{"compound": "BaSrTi2O6", "space_group": "Fm-3m", "method": "DFT (LDA)", "remark": "doubtful: the cell and its end members may not have kept one structure", "ΔH_mix relative to SrTiO3 (I4/mcm) and BaTiO3 (I4/mcm) [meV per atom]": 9.433}